Computed values

| Crystal | Symmetry | Case | Functional | Remark | Surface energy σ [J m-2] |
|---|---|---|---|---|---|
| CaCu2O4 | I41/a | (101) facet | r²SCAN | may be polar | 1.60 |
| Ca15Mg6Sb4As2S12 | C2/m | (010) facet | r2SCAN+rVV10 | - | 0.87 |